Computed values

compound	space group	method	result
ordered Mg₀.₂₅Zn₀.₇₅O	Cm	Slack's formula on r²SCAN's elastic constants	phonon thermal conductivity at T = 300 K (Slack model) 3.4 W/mK
Ta₄N₅	I4/m	DFT (PBEsol)	shear modulus G 186 GPa; Young modulus 467 GPa
CdBe3Te4	P-43m	DFT (r2SCAN)	shear modulus G 29 GPa; Young modulus 74 GPa
Li3BO3	P21/c	DD-RSH-CAM	calculated smallest vertical gap relative to the band gap E_g, both from DD-RSH-CAM 0.00 eV